r2SCAN meta-GGA run on MoWTaP3 (space group R3, rhombohedral), vanadium at the tungsten position, 1 of 4 replaced finished: substitution energy = -0.89 eV
rev-vdW-DF2 run on AgAs2(0 0 1) surface (space group P21/c, monoclinic), 3.9 Å thick film finished: work function = 4.89 eV
SOGGA run on hexagonal close-packed titanium, substitutional antimony atom, 1 of 36 replaced finished: density of states within about 0.4 eV of the Fermi level = 1.266 states/eV per atom
vdW-DF3-opt2 run on Chevrel phase Mo6CaS8, iodine at the sulfur position (next to 1 Ca and 3 Mo), with 6.25% iodine finished: density of states within about 0.4 eV of the Fermi level = 0.488 states/eV per atom
HSE06 hybrid DFT run on Fe2Mn (space group P-3m1) (remark: doubtful) finished: volume = 13.8 Å³ per atom
DFT (PBEsol) run on MnZrP(0 1 0) surface (space group Pnma, orthorhombic), 7.2 Å thick film finished: density of states within about 0.2 eV of the Fermi level = 0.666 states/eV per atom, spin polarisation near the Fermi level = -4.76 %, largest spin moment on one atom = 2.941 μB
DFT (PBEsol) run on Ni6FeMn (space group P4/mmm, tetragonal) finished: lattice constant a = 3.500 Å, lattice constant c = 7.002 Å
HSE06 hybrid DFT run on Cu2SrSi2 (space group I4/mmm, tetragonal) finished: density of states within about 0.2 eV of the Fermi level = 0.264 states/eV per atom